Calculated properties

At the r²SCAN level, NaAg2BiBr6 in R3 shows a static dielectric constant of 11.8.